HfO2 (space group #29), yttrium–hydrogen defect pair (Y_Hf–H_i), minimum-energy configuration at every charge state by DD-r2SCAN (remark: not checked against measurements) => relaxation volume (charge +1, Fermi level at the valence band top) 8.8 Å³, relaxation volume (charge +1, Fermi level at the conduction band bottom) 10.6 Å³
the gas-phase dissociation Fe(C6H6)(C4H6)⁻ → Fe(C6H6)⁻ + 1,3-C4H6, ligand: butadiene by ωB97M-V//ωB97X-D3(BJ) (remark: not checked against measurements; the double hybrid and the other functionals disagree; a ground state's spin is unsure; spin-contaminated; the ion is at best metastable) => dissociation energy at 0 K 1.86 eV
free-standing porous graphene (ten atoms of two edge-sharing hexagons removed, all 8 rim atoms singly H-terminated) with one H2 molecule on it by r2SCAN+rVV10 => zero-point correction to the energy relative to the free gas (at the transition state for passing through) 0.072 eV
adlayer of atomic Cu on Al/Cu-terminated θ-CuAl2(101), simulation cell of 1.41 nm² in the surface plane by rev-vdW-DF2 (remark: the surface itself rearranges; may be far too high, as forms that rebuild the surface were set aside) => work function (8.5 per nm²) 4.50 eV, mean Bader charge per adsorbate (8.5 per nm²) -0.98 e
bulk MnCl2 (space group R-3m), etch reaction MnCl2(s) + N2H4(g) → MnCl2(N2H4)(g) by ωB97M-V//r2SCAN+rVV10 (remark: only r2SCAN+rVV10 has a lab check's verdict) => overall reaction energy per atom removed 1.30 eV
a-In–Ga–Zn–O with cation ratio In:Ga:Zn = 3:2:1, O atom (bonded to 2 In, 1 Ga and 1 Zn; 3.86 Å from the defect) at interstitial H (charge +1; as a hydroxyl; nearest metals Ga at 2.4 Å, Ga at 2.6 Å, Ga at 2.6 Å, In at 2.6 Å and In at 2.9 Å) by LAK on r2SCAN geometries (remark: such values missed their lab check; a learned potential made the glass; the sign means little, as η is near 1) => quadrupole coupling C_Q of ¹⁷O 2.30 MHz
bixbyite Y2O3, zinc-on-yttrium substitution (Zn_Y), Y site in a shell of 6 O, mean radius 2.28 Å, charge states 0 and -1 with net moments of 1 μB and 0 μB respectively by HISS (remark: the same atoms are lower as another defect) => mass-weighted displacement ΔQ between the charge states (0/-1) 2.83 amu^½ Å, largest displacement of an atom between the charge states (0/-1) 0.16 Å
grain-boundary diffusion of Sn along the Σ11 (113)[1-10] symmetric tilt boundary of fcc Ir by DFT-PBEsol (remark: the same calculation in r2SCAN missed its lab check) => activation energy including any defect formation (along [1-10]) 2.78 eV, activation energy including any defect formation (along [33-2]) 3.85 eV, activation energy in the easiest direction minus the bulk's -1.43 eV, activation energy in the easiest direction minus the bulk's, plus the segregation energy -1.90 eV
additional cobalt atom in the amorphous GeO2 matrix, net charge +2, Fermi energy at midgap, cell average over ground-state sites by r2SCAN+rVV10 on r2SCAN geometries (remark: not checked against measurements; a learned potential made the glass) => solution energy (against bulk Co) 0.13 eV, solution energy (against a free Co atom) -4.77 eV
gas-phase dissociative ionization e⁻ + SiMe2(NMe2)2 → SiMe2(NMe2) + NMe2⁺ (rearranged) + 2 e⁻ by PBE0-D3(BJ)//ωB97X-D3(BJ) (remark: not checked against measurements) => thermochemical threshold energy at 0 K 9.76 eV
Mn cluster of 3 atoms on the Si(111) surface, each top Si site bearing a single CH3, adsorbed without reacting with the surface by r2SCAN+rVV10 (remark: this method missed its lab check; may include a change of the surface itself; rests on an intact structure that is metastable against reacting with the surface; the heaped form may be barely stable, or a saddle) => energy of the heaped or upright form less the flat-lying form 0.19 eV
indium gallium oxide (amorphous, 3 In per 1 Ga), O atom (bonded to 3 In; 3.56 Å from the defect) at interstitial H (charge -1; as H on metal; nearest metals Ga at 1.6 Å, In at 2.4 Å, In at 3.1 Å, In at 3.3 Å and Ga at 3.6 Å) by HSE06 on r2SCAN geometries (remark: such values missed their lab check; a learned potential made the glass; usually not the lowest form at this charge; includes a lasting rearrangement of the glass) => quadrupole coupling C_Q of ¹⁷O 5.56 MHz
rhombohedral LaAlO3, copper-on-aluminum substitution (Cu_Al), charge +2, atom: Al with 6 O at 1.86 to 1.99 Å, 3.9 Å from the defect by r2SCAN ΔSCF (remark: such values missed their lab check, which had only other elements; the ground state's spin is unsure; less sure, as charge may have moved towards the hole) => core-level Al 2p binding-energy shift (relative to the perfect crystal) 0.21 eV, final-state (screening) part of the Al 2p shift (relative to the perfect crystal) -0.11 eV
Ni2Al3 (space group #164), isolated [0001] wire in vacuum, 0.42 nm in diameter,, 5 atoms/cell, cell formula Al3Ni2, 300 K, I ∥ wire axis by PBEsol on rescaled r2SCAN geometries (remark: not checked against measurements; run without spin, though it may be magnetic) => ballistic conductance 2.50 G₀, ballistic conductance per cross-sectional area 1.39 ×10¹⁵ S/m², ratio to the bulk's ballistic conductance per area 3.02, ratio to the bulk's conductivity (at the same constant relaxation time) 2.06
AuAl2 (space group #225), unsupported (100) film with a thickness of 0.8 nm, made, 5-atomic-layer slab, Al termination on both surfaces, 300 K, current ∥ [011] by RPBE on rescaled r2SCAN geometries (remark: not checked against measurements) => ballistic conductance per width 10.1 G₀/nm, ballistic conductance per cross-sectional area 0.964 ×10¹⁵ S/m², ratio to the bulk's ballistic conductance per area 1.38, ratio to the bulk's conductivity (at the same constant relaxation time) 1.00
gallium zinc oxide (amorphous, 5 Ga per 1 Zn), O atom (bonded to 3 Ga; 2.89 Å from the defect) at an O vacancy holding one H (charge -1; as H on metal; the missing O was bonded to 2 Ga and 1 Zn; nearest metals Ga at 1.6 Å, Ga at 1.6 Å, Zn at 2.3 Å, Ga at 2.9 Å and Ga at 3.1 Å) by DFT-r2SCAN (remark: not checked against measurements; a learned potential made the glass; metals trap two of the electrons; without the cell's charged background, about 0.2 eV higher per unit of positive charge; with the core hole its sign may differ) => initial-state O 1s binding-energy shift (relative to its element's mean in the defect-free film) 0.52 eV, initial-state O 1s binding-energy shift (relative to the same atom without the defect) -0.01 eV
amorphous GeSe, reaction Ge-Ge + HCl → Ge-Cl + H-Ge of one molecule with one Ge-Ge bond, lowest found in a search over such bonds by r2SCAN+rVV10 (remark: this method missed its lab check on reaction energies; a learned potential made the glass) => reaction energy (from the free gas and the empty glass, negative if favourable) -0.42 eV
protonolysis reaction Hf(CH3O)I3(g) + CH3OH(g) → Hf(CH3O)2I2(g) + HI(g) by PW6B95-D3(BJ)//ωB97X-D3(BJ) (remark: the same calculation in ωB97M-V missed its lab check on transition metals' reaction enthalpies) => reaction enthalpy at 298 K -4.8 kJ/mol
sinoite (Si2N2O), boron–carbon defect pair (B_Si–C_N), minimum-energy configuration at every charge state by DD-r2SCAN (remark: not checked against measurements) => transition level above valence band (0/-1) 2.19 eV, pressure coefficient of the transition level's height above the valence band (0/-1) 51 meV/GPa, pressure coefficient of the transition level's depth below the conduction band (0/-1) 12 meV/GPa
antipolar Pbca phase of Hf0.5Zr0.5O2 with Ca substituted on 6.25% of the cation sites and 3.12% of the O sites vacant for charge compensation, in-plane lattice fixed to the polar phase's (001) plane at +2% biaxial strain, most stable orientation of this phase, one Hf15Zr15Ca2O62 special quasirandom structure by r2SCAN+rVV10 => volume per cation site 34.14 Å³, mean in-plane stress (positive if tensile) 5.4 GPa
Ba/Ta co-substituted Pca2₁ Hf0.5Zr0.5O2 (Ba on 6.25% of cation sites, Ta on 12.5% of cation sites), zero stress, single Hf13Zr13Ta4Ba2O64 SQS, lowest-energy unconstrained switching path found, 32 f.u. reversed by DFT-PBEsol (remark: not checked against measurements; the saddle is unconfirmed) => switching barrier 17.8 meV per formula unit
gas-phase protolysis Al(CH3CH(CH3)O)(CH3)2 + CH3C(O)OH → Al(CH3CH(CH3)O)(CH3C(O)O)(CH3) + CH4 by r2SCAN-D4//ωB97X-D3(BJ) (remark: the same calculation in ωB97M-V missed its lab check on activation energies) => activation enthalpy at 298 K (from separated reactants, singlet path) -93.3 kJ/mol
amorphous In-Ga-Zn oxide (In:Ga:Zn = 2:1:3), O atom (bonded to 2 In, 1 Ga and 1 Zn; 3.31 Å from the defect) at an O vacancy (charge +2; the missing O was bonded to 1 Ga and 2 Zn; nearest metals Zn at 2.0 Å, Ga at 2.4 Å, Zn at 2.7 Å, Zn at 2.8 Å and Ga at 3.3 Å) by LAK on r2SCAN geometries (remark: such values missed their lab check; a learned potential made the glass; includes a lasting rearrangement of the glass) => quadrupole coupling C_Q of ¹⁷O 2.71 MHz
a-In–Ga–Zn–O with cation ratio In:Ga:Zn = 2:3:1, Ga atom (bonded to 4 O; 3.07 Å from the defect) at interstitial H (charge +1; as a hydroxyl; nearest metals Zn at 2.5 Å, In at 2.7 Å, Zn at 2.7 Å, In at 2.8 Å and Ga at 3.1 Å) by DFT-r2SCAN (remark: not checked against measurements; a learned potential made the glass; includes a lasting rearrangement of the glass; without the cell's charged background, about 0.2 eV higher per unit of positive charge; with the core hole its sign may differ) => initial-state Ga 1s binding-energy shift (relative to its element's mean in the defect-free film) -0.11 eV, initial-state Ga 1s binding-energy shift (relative to the same atom without the defect) 0.06 eV